First-principles data

zinc blende Si0.5Ge0.5, nickel substituting for silicon, ordered phase of the alloy, minimum-energy defect configuration at each q by HSE06 (remark: the same atoms are lower as another defect; the spin is unsure; it may have changed its form; not checked against measurements) → E_form(ε = -1%) − E_form(ε = 0), uniaxial σ ∥ [110], q = 0, lowest-energy orientation -84 meV